Computed values

Ba3HoCr4(PO4)8 (C2)
functional: r2SCAN+U
modulus of elasticity in shear: 40 GPa
modulus of elasticity in tension: 101 GPa